At the PBEsol level, RbLiI2 (space group Cmcm) shows a Debye temperature (elastic) of 96.37 K.